DFT results

1. bare WC(0001), ending in W versus amorphous SiO2 with 4.1 OH per nm², initial uptake of tricarbonyl(trimethylenemethane)ruthenium with no inhibitor, precursor supplied at 10 Pa: transition-state theory on rev-vdW-DF2//r²SCAN+rVV10 (no better than guessing on published processes) (remark: this method missed its lab check on sticking probabilities; first steps on ideal surfaces, not a film's selectivity; one patch of a glass that a learned potential made; the limits are for a further step that takes 1 s or no time; the reference surface relaxed to a lower form; the slab has a lower form; this approach missed its lab check on selectivity; uptake on WC(0001) may be too high) lower-bound log₁₀ uptake-rate ratio, WC(0001)/SiO₂, at 250 °C 7.9, lower-bound log₁₀ uptake-rate ratio, WC(0001)/SiO₂, at 350 °C 7.5, upper limit of the common logarithm of the ratio of the uptake rate on the (0001) surface of WC to that on SiO₂ at 250 °C 10.3, upper limit of the common logarithm of the ratio of the uptake rate on the (0001) surface of WC to that on SiO₂ at 350 °C 11.6